Calculated properties

With DFT (r2SCAN), we obtain for NaRh₂Sn₂ (P4/mbm) a density of 8.48 g/cm³, an energy above competing phases of 3 meV/atom, a cohesive energy of 4.14 eV/atom and a states at Fermi level of 0.28 per eV per atom.
With DFT (LDA), we obtain for the LaPt₃Se₄(221) surface (Pm-3n) a surface energy of 0.83 J/m2.